Computed values

clean Ge0.875Sn0.125(001)-(2×1) strained to Ge (−1.9%), reaction Si2H6(g) → Si2H5* + H* (dissociative adsorption) at the two atoms of one dimer (bare Ge and bare Ge), lateral cell area of 2.56 nm² | r²SCAN+rVV10 (remark: one random arrangement of the alloy) | zero-point energy correction to the activation energy from the adsorbed state: -0.04 eV | ZPE correction to the apparent activation barrier, measured from the separated reactants: -0.03 eV | ZPE correction to the adsorption energy of the unreacted adsorbed state: 0.02 eV | ZPE contribution to the overall reaction energy, from the separated reactants to the product: 0.01 eV
α-cristobalite SiO2(101) with 4.9 single Si-OH groups per nm², etch step (*O)2SiF2 + H(g) → (*O)SiHF2 + *O• (H• breaking the Si-O back bond, from the Si side; once the site has reacted with 1 HF), A = 1.63 nm² per surface cell | r²SCAN+rVV10 | zero-point correction to the activation barrier from the adsorbed state: 0.10 eV | zero-point vibrational energy correction to the TS energy, with separated reactants as the zero of energy: 0.13 eV | ZPE correction to the adsorption energy before reaction: 0.03 eV | ZPE(product) − ZPE(separated reactants): 0.17 eV
otherwise hydrogen-covered Si0.75Ge0.25(001)-(2×1) surface, epitaxially strained to the Si lattice parameter (−1.0%), reaction SiHCl3(g) → SiHCl2* + Cl* (dissociative adsorption) at the two atoms of one dimer (bare Ge and bare Ge), lateral cell area of 2.36 nm² | r²SCAN+rVV10 (remark: one random arrangement of the alloy) | zero-point energy correction to the activation energy from the adsorbed state: -0.01 eV | ZPE correction to the apparent activation barrier, measured from the separated reactants: 0.00 eV | ZPE correction to the adsorption energy of the unreacted adsorbed state: 0.01 eV | ZPE contribution to the overall reaction energy, from the separated reactants to the product: 0.02 eV
clean, stepped (001) surface of silicon (2×1, SB steps, rebonded edge), reaction SiH4(g) → SiH3* + H* (dissociative adsorption) at two neighbouring rebonded atoms at a step's foot (bare Si and bare Si), lateral cell area of 4.73 nm² | r²SCAN+rVV10 (remark: the steps were kept buckled, though a level form with spins is lower in some methods) | zero-point energy correction to the activation energy from the adsorbed state: -0.03 eV | ZPE correction to the apparent activation barrier, measured from the separated reactants: 0.00 eV | ZPE correction to the adsorption energy of the unreacted adsorbed state: 0.03 eV
Si0.5Ge0.5(100)-(2×1) slab with every dimer atom bonded to a single H, etch step (*Ge)2Ge(OH)2 + H2O(g) + H2O(g) → (*Ge)Ge(OH)3 + *GeH + H2O(g) (H2O breaking the Ge-Ge back bond, with a second H2O as the proton's relay; once the site has reacted with 1 H2O), A = 1.22 nm² per surface cell | r²SCAN+rVV10 (remark: one random arrangement of the alloy) | zero-point correction to the activation barrier from the adsorbed state: -0.17 eV | zero-point vibrational energy correction to the TS energy, with separated reactants as the zero of energy: 0.04 eV | ΔZPE for co-adsorbing both reactant molecules prior to reaction: 0.21 eV | ΔZPE of reaction (separated reactants → separated products): 0.00 eV
Ru(0001) clean surface, reaction TiCl4 → TiCl3* + Cl* (dissociative adsorption), lateral cell area of 1.01 nm² | r²SCAN+rVV10 (remark: other bonds change too; the saddle covers only a later part of the step) | zero-point energy correction to the activation energy from the adsorbed state: -0.01 eV | ZPE correction to the apparent activation barrier, measured from the separated reactants: 0.00 eV
Ge(111)-H surface, reaction H* + H* → H2(g) (recombinative desorption) at two neighbouring top atoms (Ge-H and Ge-H), lateral cell area of 1.25 nm² | r²SCAN+rVV10 | ZPVE correction to the activation barrier: -0.07 eV | zero-point vibrational contribution to the energy of reaction to the separated products: -0.14 eV
hydroxylated α-Al2O3(0001), with 15.3 bridging OH per nm², reaction O-H* + O-Mg(C5H5)* → (O)2Mg* + CpH (later ligand exchange; following O-H* + MgCp2 → O-Mg(C5H5)* + CpH; the grafted Mg is bonded to one O and two OH of the surface), 1.37 nm² cell | r²SCAN+rVV10 | ZPVE correction to the activation barrier: -0.10 eV | zero-point vibrational contribution to the energy of reaction to the separated products: -0.04 eV
GaAs(110), with one OH on each top Ga and one H on each top As, reaction O-H* + SiMe3(NMe2) → O-SiMe3* + HNMe2 (first ligand exchange), 1.35 nm² cell | r²SCAN+rVV10 | zero-point energy correction to the activation energy from the adsorbed state: -0.01 eV | ZPE correction to the apparent activation barrier, measured from the separated reactants: 0.01 eV | ZPE correction to the adsorption energy of the unreacted adsorbed state: 0.02 eV | ΔZPE of reaction (separated reactants → separated products): 0.07 eV
LaF3 surface with (0001) orientation, ligand transfer F* + SiCl(CH3)3 → Cl* + SiF(CH3)3, which hands Cl to a top La atom (originally bonded to 9 F), A = 1.33 nm² per surface cell | r²SCAN+rVV10 | zero-point correction to the activation barrier from the adsorbed state: 0.02 eV | zero-point vibrational energy correction to the TS energy, with separated reactants as the zero of energy: 0.06 eV | ZPE correction to the adsorption energy before reaction: 0.04 eV | ΔZPE of reaction (separated reactants → separated products): 0.01 eV
β-Si3N4(0001) slab capped with 6.0 OH/nm² and 6.0 NH/nm², etch step (*N)2(*NH)SiF + HF(g) → (*N)2SiF2···*NH2 (HF adding across the Si-N back bond (to *NH)), 1.50 nm² slab model | r²SCAN+rVV10 (remark: the surface is metastable, as it has a lower form) | ZPE correction to the activation energy from the adsorbed state: 0.03 eV | change in zero-point energy from the separated reactants to the transition state: 0.10 eV | zero-point energy correction to the adsorption energy prior to reaction: 0.07 eV | ZPE(product) − ZPE(separated reactants): 0.15 eV
hydroxylated monoclinic HfO2(-111), with 2.3 terminal OH and 2.3 bridging OH per nm², reaction O-HfI3* + H2O → O-HfI2(OH)* + HI (co-reactant's ligand exchange; following O-H* + HfI4 → O-HfI3* + HI; the grafted Hf is bonded to two O and one OH of the surface), 1.31 nm² cell | r²SCAN+rVV10 | zero-point energy correction to the activation energy from the adsorbed state: -0.17 eV | ZPE correction to the apparent activation barrier, measured from the separated reactants: -0.07 eV | ZPE correction to the adsorption energy of the unreacted adsorbed state: 0.10 eV | ΔZPE of reaction (separated reactants → separated products): -0.10 eV
otherwise clean Ge(001)-2×1 with one C atom as the first atom's dimer partner, reaction Cl* + H* → HCl(g) (recombinative desorption) at neighbouring atoms of two dimers in one row (Ge-Cl and Ge-H), lateral cell area of 2.56 nm² | r²SCAN+rVV10 | ZPVE correction to the activation barrier: -0.09 eV | zero-point vibrational contribution to the energy of reaction to the separated products: -0.05 eV
stepped 4H-SiC(0001) surface with bilayer steps, H-terminated except at the reaction site, reaction SiH2Cl* + H* → SiH2* + HCl(g) (elimination from an adsorbed fragment; the group's Cl leaves with the other site's H, and its Si atom bonds to that site) at two neighbouring atoms of a step's edge (C-SiH2Cl and C-H), lateral cell area of 2.62 nm² | r²SCAN+rVV10 (remark: the reference surface relaxed to a lower form; the saddle covers only part of the step) | ZPVE correction to the activation barrier: -0.15 eV
H-covered GaN(000-1), reaction Al(CH3)3(g) + H* → Al(CH3)2* + CH4(g) (exchange with a surface group; the molecule's C atom bonds to the surface group's H atom, and the rest of the molecule stays on the surface) at a surface N atom, H on three top atoms in four, 1.05 nm² cell | r²SCAN+rVV10 | zero-point energy correction to the activation energy from the adsorbed state: -0.12 eV | ZPE correction to the apparent activation barrier, measured from the separated reactants: -0.03 eV | ZPE correction to the adsorption energy of the unreacted adsorbed state: 0.09 eV | ΔZPE of reaction (separated reactants → separated products): 0.02 eV